First-principles data

Q³ α-cristobalite SiO$_{2}$(101) surface (4.9 SiOH nm⁻²), band of the O-H stretch of OH bonded to Ru (one mode per cell) at the reacting site after the step O-Ru(C5H5)* + H2O → O-Ru(OH)* + CpH (earlier: RuCp2 binds at O-H and loses Cp as CpH), 1.6 nm² supercell; GGA-PBEsol (remark: the product may have lower forms); mean bond length ⟨r⟩ of the stretching bonds: 0.977 angstrom